Computed values

1. Li3Nb2O6 (space group R32, rhombohedral): r²SCAN B0 156 GPa